Calculated properties

When the (11-22) face of Mn5Si3-type pentaniobium trisilicide is calculated with DFT (r2SCAN), the workfunction is 4.12 eV.

We ran DFT (r2SCAN) on the (10-10) face of hexagonal C2GaNb4 [P63/mmc] and found that its workfunction is 4.02 eV.

When monoclinic CdO6Sr2Te [C2/m] is calculated with G₀W₀@r²SCAN (with r²SCAN's spin-orbit coupling added), the calculated minimum direct band gap (G0W0+SOC) is 4.08 eV and the smallest vertical gap minus band gap by single-shot GW including spin-orbit effects is 0.02 eV.

We ran DFT (r2SCAN) on tetragonal FeGa3Tc2 [P4/mmm] and found that its ΔHf is -0.03 eV/atom.